HSE06 gives the KLiBr2 (010) surface [Cmcm] (21.7 Å film) an average nearest-neighbour interatomic distance of 2.712 Å, an extent of the slab's atomic coordinates along the surface normal of 20.49 Å and a shortest interatomic distance d_min of 2.440 Å. SOGGA gives the (100) surface of Na3AuO2 [P42/mnm] (14.5 Å film) an ionization potential of 3.4 eV. HSE06 gives Cu substituting for Ta (Cu_Ta) in C15 TaCr2 (1 in 8) an energy of substitution of 1.7 eV. r2SCAN+rVV10 predicts that the (11-20) surface of CrN2 [P-6m2] (8.0 Å film) (remark: doubtful) has an E_vac − E_F of 3.4 eV. HISS predicts that Pt2PdIn4 [R-3m] has a calculated VBM–CBM gap of 0.0 eV. PBEsol predicts that Sr2SbBr [I41/amd] has a volume of 35 Å³/atom. PET-OMat-S (machine-learned potential) gives the Ca2MgNi2 (100) surface [Immm] (8.3 Å film) a surface energy per unit area of 0.8 J/m². PBEsol gives Y8GeP3Se4 [R-3m] a near-Fermi-level density of states (DOS, window half-width ≈ 0.4 eV) of 0.294 states/eV per atom. r2SCAN predicts that the (11-20) surface of MgYPt4Al2 [R-3m] (10.7 Å film) has an average nearest-neighbour interatomic distance of 2.591 Å, an extent of the slab's atomic coordinates along the surface normal of 9.342 Å and a shortest interatomic distance d_min of 2.483 Å. MACE-MPA-0 (machine-learned potential) gives Zn2Ge2SbAs3 [C2] a heat of formation of -0.1 eV atom⁻¹. HSE06 predicts that Ti4CrN5 [R-3m] has a heat of formation of -1.6 eV atom⁻¹. rev-vdW-DF2 gives neutral Pb on the Sn site (Pb_Sn) (site 3 of 3) in Pb4Sn3S5Se2 [Cm] (42-atom cell, from the pure elements) (remark: doubtful: it includes the strain energy of another functional's geometry) an E_form of -0.2 eV. TM predicts that W substituting for Ti (W_Ti) (site 3 of 3) in Ti5Pd [Cmmm] (10% W) has a near-Fermi-level density of states (DOS, window half-width ≈ 0.4 eV) of 1.248 states/eV per atom. vdW-DF predicts that the (010) surface of RbNa2Bi [Pmmn] (10.8 Å film) has a calculated VBM–CBM gap of 0.2 eV. HSE03 predicts that a (110)-oriented film of PbZrF6 (lead hexafluorozirconate) (about 9 Å thick, with H for the outermost F) has a CBM depth below vacuum of 2.7 eV. HSE06 predicts that SnPbSi4CGe5 [R3] (remark: doubtful: it includes the strain energy of another functional's geometry) has a heat of formation of 0.3 eV atom⁻¹. r2SCAN gives a (010)-oriented film of RuIrCo3 (about 7 Å thick (on the ordered crystal's own axes), with Mn for the outermost Co) (remark: doubtful) an E_vac − E_F of 4.3 eV. WC predicts that SrCaN4 [C2] (remark: doubtful: it includes the strain energy of another functional's geometry) has a heat of formation of -0.9 eV atom⁻¹. r2SCAN gives TiTaMo2 [P4mm] a volume of 16 Å³/atom. r2SCAN+SOC gives Ta4Co3Ru5Al4 [P-43m] a calculated VBM–CBM gap of 0.0 eV. HISS gives the Co2AgAl (11-20) surface [P-6m2] (8.0 Å film) a near-Fermi-level density of states (DOS, window half-width ≈ 0.2 eV) of 0.245 states/eV per atom, a spin polarisation of the electronic states near the Fermi level of -10.22 % and a maximum local spin moment of 1.967 μB. PBEsol predicts that Y6AlSb2 [P-62m] has a stiffness matrix element C33 of 72.85 GPa, a stiffness matrix element C44 of 40.90 GPa, an isotropic Poisson ratio (VRH) of 0.292, a v_L (polycrystal) of 4.312 km/s, a transverse acoustic velocity v_T in polycrystalline form of 2.338 km/s and a Debye temperature from elastic constants of 258.2 K. PET-OMAD-S (machine-learned potential) predicts that Pt7Ag4 [C2/m] has a compression modulus of 194 GPa. rev-vdW-DF2 predicts that In2CdGeSe4 [I-42m] has a volume of 27 Å³/atom.